crystal  space group  method  median optical transition energy E_med [eV]
RbNa5As2  P3m1  TASK  4.771
Sr2CsSbO5  Immm, No. 71  r2SCAN  9.810